Computed values

Q: What does ωB97M-V/SMD//B3LYP-D4 with no outer waters give for aqueous-phase [Ta(C3H4O3)(OH)4]− (distorted octahedral, singlet, ligand bound by 1 alcohol O and 1 carboxyl O; ligand, in any protonation state: L-lactate)?
A: The intrinsic atomic orbital (IAO) charge of the Ta atom is 1.97 e, the intrinsic atomic orbital charge on the L-lactate ligand is -1.13 e, the mean q_IAO per OH ligand is -0.46 e and the most positive IAO partial charge among the hydrogen atoms is 0.406 e.